Crystal & Space group & Theory & Result \\
\hline
triclinic C$_{8}$H$_{11}$BO$_{4}$ & P-1 & HSE06 & calculated direct gap E$_{g}$^dir 4.52 eV; calculated electronic band gap E$_{g}$ with SOC included 4.52 eV \\
orthorhombic Sr$_{2}$Au$_{3}$Ga & Fmmm & r2SCAN & unscreened Drude plasma frequency ħω_p 4.29 eV; minimum Drude plasma frequency over polarization directions 3.49 eV; energy of the lowest-lying plasmon 8.03 eV; −Re(ε)/Im(ε) at a wavelength of 633 nm 0.64; solar-weighted absorptance of an optically thick sample 37 %; T$_{lum}$ (film thickness 10 nm) 39 % \\
orthorhombic Fe$_{14}$CoZn & Cmmm & r2SCAN & N(E$_{F}$) 0.54 per eV per atom \\
orthorhombic YNbON$_{2}$ & Pmc2$_{1}$ & r2SCAN & electron effective mass m$_{e}$* along the c direction 0.68 m₀; m$_{e}$* along a 1.0 m₀; electron mass parallel to the b-axis 9.7 m₀ \\
tetragonal La$_{3}$Hf & I4/mmm & r2SCAN & Hf 5d partial density of states at the Fermi level per eV per Hf atom 1.53; La 5d partial density of states at the Fermi level per eV per La atom 0.82; La 4f partial density of states at the Fermi level per eV per La atom 0.13 \\
rhombohedral HgSiF$_{6}$ (mercury(II) hexafluorosilicate) & R-3 & r2SCAN & nearest-neighbour bond length d(Si–F) 1.69 Å; nearest-neighbour bond length d(Hg–F) 2.32 Å \\
monoclinic AgBSe$_{2}$ & C2/c & r2SCAN & m$_{e}$* (DOS) 0.83 m₀; electron effective density of states (Nc) at 300 K 1.9e+19 per cm³; energy separation to the next conduction band 0.00 eV; m$_{h}$* 1.2 m₀; density of states effective mass of holes 1.9 m₀; valence-band effective DOS at 300 K 6.4e+19 per cm³ \\
orthorhombic Y$_{4}$AuGe$_{8}$ & Pmm2 & r2SCAN & ΔH$_{f}$ -0.62 eV atom⁻¹ \\